1. GST124 (GeSb₂Te₄), 2D form: HSE06 hybrid DFT (remark: doubtful) IP 4.8 eV
2. LiCdB₂ in P3̄m1, 4/4 superlattice: DFT (PBEsol) formation energy 0.2 eV per atom
3. HfNbSi₂C₄ in P3m1, 1/1 superlattice: DFT (PBEsol) formation energy 0.1 eV per atom
4. lead bromide (PbBr₂), 2D form, parallel-stacked bilayer, Br on top of Br: DFT (PBEsol) IP 6.9 eV
5. Sn₂Pb₂SSe₃ in Pm, 2/2 superlattice: rev-vdW-DF2 formation energy -0.5 eV per atom
6. GaAlS3 in Cc: r2SCAN0 calculated VBM–CBM gap 4.2 eV
7. MgZnSe2 in Pmc21, 1 + 1 superlattice: DFT-LDA formation energy -0.9 eV per atom
8. Ga₄P₂SbAs in Cm, 1/1 superlattice: HSE06@PBE calculated VBM–CBM gap 0.8 eV
9. HfTi in P6̄m2, 3/3 superlattice: SCAN mean density of states in a window of roughly ±0.4 eV centred on EF 0.989 states/eV per atom
10. YAl₂SiGe in P3̄m1, 2/2 superlattice: PET-OMat-S (machine-learned potential) elastic stiffness c44 52.94 GPa, Poisson's ratio (Hill) 0.262, longitudinal sound velocity vl (polycrystalline) 5.648 km/s, transverse sound velocity vt of the polycrystalline aggregate 3.208 km/s, elastic Debye temperature θD 387.4 K
11. CsRbSn₂Br₆ in P4/mmm, 1/1 superlattice: DFT (PBE) formation energy -1.3 eV per atom
12. Co₃Ni₃N₂ in P312, 2/2 superlattice: DFT (PBEsol) density 8.456 g cm⁻³, average nearest-neighbour interatomic distance 1.842 Å, lattice parameter a 4.491 Å, cell parameter along the c axis 8.566 Å, mean bond length at the Ni site for 2-fold coordination 1.865 Å, mean bond length at the Co site for 2-fold coordination 1.841 Å